Calculated properties

C [Fd-3m], Tc on C's site, charge +1, spin 1, about Td symmetry, nucleus: C with 4 C at 1.54 to 1.56 Å, 2.96 Å from the atom with the most spin, mean of 12 alike / r²SCAN on HSE06 geometries (remark: in a test radical the isotropic part was over 25% off the all-electron value) / ¹³C isotropic hyperfine parameter a_iso: -1.08 MHz / dipolar ¹³C hyperfine coupling constant T (A∥ = a_iso + 2T): 0.69 MHz
4H-carborundum [P6_3mc], Pd replacing Si, 4H polytype, charge 0, spin 1, on the hexagonal site of Si, about Cs symmetry, nucleus: C with 4 Si at 1.88 to 1.89 Å, 4.75 Å from the atom with the most spin, mean of 6 alike / HSE (remark: the ground state is unsure) / ¹³C isotropic hyperfine parameter a_iso: 5.38 MHz / dipolar ¹³C hyperfine coupling constant T (A∥ = a_iso + 2T): 1.00 MHz / atomic spin population (Voronoi partitioning): 0.018 electrons / atomic s spin population ρ_s (PAW sphere): 0.002 electrons / spin-up minus spin-down p occupation in the atom's PAW sphere: 0.009 electrons